CS2 (carbon bisulfide) (Cmce) (at 1 GPa) was studied in GW (G₀W₀@r2SCAN), where its calculated direct band gap equals 5.418 eV.

GdScGa (I4/mmm) was studied in GGA-PBEsol, where its magnetic moment equals 2.45 μ_B/atom.